Simulation summary

| Crystal | Symmetry | Functional | ε′(633 nm) | ε″(633 nm) |
|---|---|---|---|---|
| BaNdMn2O5 | P4/mmm | r2SCAN+U | 3.4 | 0.18 |
| Ag2PrSi2 | I4/mmm | DFT-r2SCAN | 1.5 | 15 |
| CaY2Cu2AgIn3 | Amm2 | DFT-r2SCAN | 0.00 | 19 |
| Au7Pd2 | P-31m | DFT-r2SCAN | -9.4 | 13 |
| CeRhSi3 | I4mm | DFT-r2SCAN | -0.45 | 25 |
| La2MgPt3Ge4 | P-4m2 | DFT-r2SCAN | 2.1 | 12 |
| In2Pd4MgSc | R-3m | DFT-r2SCAN | -3.1 | 12 |
| ZnMn4Nb | F-43m | DFT-r2SCAN | -5.7 | 35 |
| CuTh2C2 | I4/mmm | DFT-r2SCAN | 6.2 | 12 |
| RhHf6Se2 | P-62m | DFT-r2SCAN | -4.1 | 25 |
| Ga5CuNi6 | Cmmm | DFT-r2SCAN | -2.7 | 11 |
| Pd2ScO4 | I41/a | DFT-r2SCAN | 5.8 | 2.8 |